Calculated properties

We ran r²SCAN+rVV10 on Ag₂AuF₆Ga [No. 14] and found that its shear modulus is 15 GPa and its Young's modulus of elasticity is 41 GPa.
When B₂Co₂Hf [No. 70] is calculated with r²SCAN, the shear modulus is 90 GPa and the Young's modulus of elasticity is 238 GPa.
When TbHf3Ni4 [Pmm2] is calculated with r²SCAN, the shear modulus is 27 GPa and the Young's modulus of elasticity is 76 GPa.
When F₈HfV [No. 15] is calculated with r²SCAN+rVV10, the shear modulus is 24 GPa and the Young's modulus of elasticity is 60 GPa.
When TaWN [P4/nmm] is calculated with r²SCAN, the shear modulus is 191 GPa and the Young's modulus of elasticity is 484 GPa.
We ran r²SCAN+U on rutile titanium dioxide and found that its shear modulus is 120 GPa and its Young's modulus of elasticity is 308 GPa. Experimentally, it has a shear modulus of 111.5 GPa (rutile, polycrystal, 298 K) and a Young's modulus of 283 GPa (rutile, ceramic).
We ran r²SCAN+U on Fe₂O₆Os [No. 162] and found that its shear modulus is 122.7 GPa and its Young's modulus of elasticity is 313 GPa.
When CoNRe₂ [No. 187] is calculated with r²SCAN, the shear modulus is 145 GPa and the Young's modulus of elasticity is 382 GPa.
When Al₂Ga₄LuYb [No. 123] is calculated with r²SCAN, the shear modulus is 61.6 GPa and the Young's modulus of elasticity is 146 GPa.
We ran r²SCAN on IrNiTa [No. 44] and found that its shear modulus is 88 GPa and its Young's modulus of elasticity is 238 GPa.
When potassium tin iodide (KSnI₃) [No. 63] is calculated with r²SCAN, the shear modulus is 7 GPa and the Young's modulus of elasticity is 18 GPa.
When Ru₃Ti₂W₃ [No. 123] is calculated with r²SCAN, the shear modulus is 120 GPa and the Young's modulus of elasticity is 314 GPa.